We ran B3LYP-D4/C-PCM with no outer waters on [Hg(NO₃)(OH)(H₂O)₂](aq) (distorted seesaw, singlet, ligand bound by 1 O; ligand, in any protonation state: nitrate) and found that its bond length from Hg to the ligand's O is 2.128 Å, its bond length from Hg to hydroxide is 2.024 Å, its shortest bond length from Hg to water is 2.649 Å and its longest bond length from Hg to water is 2.660 Å.

We ran RPBE//rev-vdW-DF2 on the reaction Ni(EtCp)2(g) + SiH4(g) → NiSi(s) + EtCpH(g) + cyclo[C(CHCH3)CHCHCHCH](g) + 2 H2(g) (EtCpH: 1-ethylcyclopentadiene) (remark: this method missed its lab check, putting depositions too far uphill) and found that its electronic reaction energy is -0.96 eV, its reaction free energy with each gas at 1 bar (200 °C) is -2.32 eV, its reaction free energy with each gas at 1 bar (300 °C) is -2.57 eV and its reaction free energy with each gas at 1 bar (400 °C) is -2.83 eV.

We ran transition-state theory with Eckart tunneling on PW6B95-D3(BJ)//ωB97X-D3(BJ) on the oxidative addition reaction [Ir(acac)] + CH₄ → [IrH(acac)(CH₃)] in the gas phase (acac: acetylacetonate) (remark: the same calculation in ωB97M-V missed its lab check on rates; in ωB97M-V at 300 °C it's limited by collisions, so only an upper bound; overstated, as the saddle lies below the reactants; may be far slower at low pressure) and found that its log10 of the rate constant in cm³ molecule⁻¹ s⁻¹ (100 °C, high-pressure limit) is -9.2, its log10 of the rate constant in cm³ molecule⁻¹ s⁻¹ (200 °C, high-pressure limit) is -9.2, its log10 of the rate constant in cm³ molecule⁻¹ s⁻¹ (300 °C, high-pressure limit) is -9.2 and its log10 of the rate constant in cm³ molecule⁻¹ s⁻¹ (400 °C, high-pressure limit) is -9.1.

We ran ωB97X-D3(BJ) on the homogeneous gas-phase protolytic reaction between Pt(NH₂)₃F₃ and NH₃ producing Pt(NH₂)₄F₂ and HF (remark: spin-contaminated) and found that its reaction entropy at 298 K and 1 bar is -0.6 J/(mol K) and its zero-point contribution to the reaction enthalpy is -0.6 kJ/mol.

When an O atom (bonded to 2 Ga and 1 Zn; 3.09 Å from the defect) at an O vacancy (charge 0; the missing O was bonded to 3 Ga; nearest metals Ga at 1.4 Å, Ga at 1.9 Å, Ga at 2.7 Å, Zn at 3.2 Å and Ga at 3.5 Å) in amorphous GaZnO_x (Ga/Zn = 2/1) is calculated with LAK on r2SCAN geometries (remark: such values missed their lab check; a learned potential made the glass), the quadrupole coupling C_Q of ¹⁷O is 4.72 MHz.

When the aqueous cleavage of the Si-H bond of SiH-H on an edge of a ten-atom cage cut from silicon and capped with H, as on a (100) face (a cluster model of silicon) by HF2⁻ with NH4⁺ (3 further explicit waters, etchant at 1 mol/L, its parts already together, associative path) is calculated with r2SCAN-D4/SMD//B3LYP-D4 (remark: this method missed its lab check; the change with temperature is unreliable), the log10 of the Eyring rate per bond in s⁻¹ (80 °C, 1 mol/L of preassociated etchant) is -0.1.

We ran PBEsol on rescaled r2SCAN geometries on a free-standing 1.18 nm diameter [110] nanowire of OsSi (space group Pm-3m) (36 atoms per repeat, as Os18Si18) (remark: not checked against measurements) and found that its excess energy over the bulk crystal (0 K) is 0.737 eV/atom and its excess energy per nominal surface area (0 K) is 2.75 J/m².

When aqueous [Sb(OH)₆]⁻ + C₆H₈O₇ ⇌ [Sb(C₆H₅O₇)(OH)₃]⁻ + 3 H₂O (ligand, in any protonation state: citrate) is calculated with PBE0-D3(BJ)/SMD//B3LYP-D4 with no outer waters (remark: not checked against measurements, and ωB97M-V/SMD's mean absolute error on binding constants is 9.3 log units), the log10 of the equilibrium constant at 25 °C is 12.8.

When a Zn atom (bonded to 3 O and 1 H; to 4 O without the defect; 1.73 Å from the defect) at an O vacancy with one H 3.9 Å away (charge -1; as H on metal; the missing O was bonded to 1 In and 3 Zn; the metals nearest to the vacant site are In at 1.7 Å, Zn at 1.8 Å, In at 2.4 Å, In at 2.5 Å and Zn at 3.2 Å) in amorphous InZnO_x (In/Zn = 1/2) is calculated with LAK on r2SCAN geometries (remark: such values missed their lab check; a learned potential made the glass; it may ionize in a larger cell; metals trap two of the electrons, and in HSE06 such forms are almost never as stable as charge +1; includes a lasting rearrangement of the glass), the quadrupole coupling C_Q of ⁶⁷Zn is 19.5 MHz.

When Pt(111): NHNH* → 2 NH* is calculated with RPBE//rev-vdW-DF2, the activation barrier from the adsorbed reactant is 1.55 eV and the energy of the transition state relative to the gas-phase reactant is 0.92 eV.

We ran PBEsol on HSE06 geometries on a Zn_Ge center in rutile GeO₂ (space group P4₂/mnm, #136) (charge -1, spin 1/2, about D2h symmetry, nucleus: Ge with 6 O at 1.87 to 1.92 Å, 3.42 Å from the atom with the most spin, mean of 4 alike) (remark: not a gapped ground state in this method) and found that its quadrupole coupling eQVzz/h of ⁷³Ge is 11.4 MHz and its net spin on the atom (in its Voronoi cell) is 0.000 electrons.

When a Si atom (bonded to 1 O at 1.64 Å and 2 Si at 2.33 to 2.34 Å; 0.0 Å from the defect's centre; 0.5 Å into the Si from the Si/SiO2 interface at the channel's lower face) at a Si dangling bond (backed by two Si and one O) (charge 0; spin moment 1 μB; 0.5 Å into the Si from the Si/SiO2 interface at the channel's lower face) in a stack of ZrO₂/SiO₂ gate stack on Si(001) is calculated with DFT-HSE06 (remark: one small model of the interface), the intrinsic-atomic-orbital (IAO) charge of Si (ground state) is 0.53 e.

When an O atom (bonded to 3 In and 1 Zn at 1.89 to 2.33 Å) in amorphous InZnO_x (In/Zn = 2/1) (defect-free, quenched sample 3) is calculated with LAK on r2SCAN geometries (remark: such values missed their lab check; a learned potential made the glass), the quadrupole coupling C_Q of ¹⁷O is 1.38 MHz.

When hydrogen interstitial (H_i) in a-In-Ga-Zn-O with In:Ga:Zn = 1:1:2 (162-atom sample no. 3, Fermi level at the conduction band minimum, against ½H2) is calculated with DFT-HSE06 (remark: a learned potential made the glass; the activation energy is too high, to judge by measurements), the lowest formation energy plus long-range migration barrier (charge +1) is 0.07 eV.

When a surface Mo atom (bonded to 10 Mo, and to Mg of the adsorbate; 0.1 Å below the adsorbate-free surface's top heavy atom) beside intact adsorbed MgCp2 on bare Mo(110) (coverage 0.89 per nm²) is calculated with r2SCAN ΔSCF on r2SCAN+rVV10 geometries (remark: its lab check passed, but had no case like this; partly dissociated, with a bond stretched by over 18%), the core-level Mo 3d5/2 binding energy (from the Fermi level, calibrated to one measured line) is 227.44 eV, the core-level Mo 3d5/2 binding-energy shift (relative to the substrate's own line) is -0.46 eV, the initial-state part of the Mo 3d5/2 shift (relative to the substrate's own line) is -0.39 eV and the final-state (screening) part of the Mo 3d5/2 shift (relative to the substrate's own line) is -0.07 eV.

We ran DFT-HSE06 on interstitial H close to the a-Al₂O₃/(2̄01)-oriented β-Ga₂O₃ interface (4.2 Å into the amorphous Al2O3 from interface 2, bonded to 1 O at charge +1, bonded to 2 Al at charge -1, Fermi level at the VBM of β-Ga2O3, against H2 molecules) (remark: one site in one model; its depth differs with its charge; not checked against measurements) and found that its formation energy (charge -1) is 5.85 eV.

We ran r2SCAN+rVV10 with PBEsol's Born charges and ε∞ on Sn-alloyed SrHfO₃ perovskite with 6 Sn on the Hf sublattice per 8 formula units (one quasi-random cell, stress-free, space group P-1, pseudocubic axes a ≤ b ≤ c, single domain at 0 K and fixed strain) (remark: this method missed its lab check) and found that its mean static permittivity is 18.0, its static permittivity along a is 18.0, its static permittivity along b is 17.7 and its static permittivity along c is 18.3.

We ran RPBE + transition-state theory with a kT/h prefactor on a regular Si-O bond near the SiO₂/Si(001) interface (0.7 Å into the amorphous SiO2 from interface 1, total charge 0, reaction: among the atoms of Si-O + HF, a step that breaks F-H and forms Si-F and O-H) (remark: one path at one site in one model; a more direct path may be much lower; not checked against measurements) and found that its log10 of the zero-point-corrected reverse rate per second (at 125 °C) is 9.0 and its log10 of the zero-point-corrected reverse rate per second (at 400 °C) is 10.8.

We ran DFT (LDA) on an α-PbO₂-type TiO₂ supercell (16 formula units) containing 2 In on the Ti sublattice and 1 oxygen vacancy (lowest arrangement found, stress-free) (remark: the same calculation in r2SCAN+rVV10 missed its lab check; the rutile cell can't hold a distortion that may lower it; these methods wrongly put other TiO2 phases below rutile; the α-PbO2-type cell's phonons weren't tested) and found that its energy relative to the rutile phase is -7.2 meV per formula unit.

We ran harmonic transition-state theory on optB88-vdW//rev-vdW-DF2 on the reaction RuCl2(CO)3* → RuCl(CO)3* + Cl* on Al-terminated RuAl(100) precovered with 3.7 Cl per nm² (1.07 nm² cell) (remark: the same calculation in rev-vdW-DF2 missed its lab check on clean surfaces' barriers; the barrier may be too high, as the path starts above the reactants' lowest state; the search may have missed a lower arrangement of the layer; may be too fast, as any rise to the separated fragments isn't counted) and found that its log10 of the forward rate constant in s⁻¹ (200 °C) is 3.0, its log10 of the forward rate constant in s⁻¹ (300 °C) is 4.7, its log10 of the forward rate constant in s⁻¹ (400 °C) is 5.9 and its log10 of the reaction probability per collision from the gas (300 °C, if the layer doesn't block it) is 0.0.

We ran TASK on r2SCAN geometries on GaSb (F-43m) with O on 1.56% of the Sb sites (2.7×10²⁰ cm⁻³) (periodic array of neutral dopants, at the undoped r2SCAN+rVV10 lattice, site symmetry 3m, no spin-orbit coupling) (remark: not checked against measurements; another form is close in energy, and other methods may prefer it) and found that its calculated mean energy of the impurity band in the gap (above the valence band edge) is 0.66 eV, its calculated bottom of the impurity band in the gap (above the valence band edge) is 0.09 eV, its calculated top of the impurity band in the gap (above the valence band edge) is 0.82 eV, its filling of the impurity band in the gap is 50 %, its share on O of the impurity band in the gap is 4 % and its share on O's neighbors of the impurity band in the gap is 28 %.

We ran r2SCAN on HSE06 geometries on N on O's site next to interstitial H in HfO2 (space group Pca21) (charge -1, spin 1/2, on the O site with 3 Hf at a mean 2.10 Å, about C1 symmetry, nucleus: N with 1 H at 1.02 Å and 3 Hf at 2.09 to 2.24 Å, part of the defect, 3.46 Å from the atom with the most spin) (remark: this charge is never the stable one; the electron may be partly the host's own; in a test radical the isotropic part was over 25% off the all-electron value) and found that its isotropic ¹⁴N hyperfine coupling a is -0.08 MHz and its axial ¹⁴N hyperfine coupling b (A∥ = a + 2b) is 0.13 MHz.

We ran ωB97M-V/SMD//B3LYP-D4 with no outer waters on the aqueous complexation of the [Mn(C₂H₄NO₂)(H₂O)₄]⁺ cation by the C₂H₄NO₂⁻ anion to produce [Mn(C₂H₄NO₂)₂(H₂O)₂] + 2 H₂O (ligand, in any protonation state: glycinate) (remark: this method missed its lab check; the method's mean absolute error on like measurements is 9.3 log units) and found that its log10 of the binding constant at 25 °C is 8.8 and its standard Gibbs energy of reaction at 25 °C is -50.1 kJ/mol.

When interstitial H near the interface of monoclinic ZrO2(001) on amorphous SiO2 (1.5 Å into the amorphous SiO2 from interface 1, bonded to 1 O at charge +1, bonded to 1 Si at charge -1, Fermi level at the VBM of monoclinic ZrO2, against H2 molecules) is calculated with DFT-HSE06 (remark: one site in one model; includes a wider rearrangement of the stack; not checked against measurements), the formation energy (charge -1) is 4.57 eV.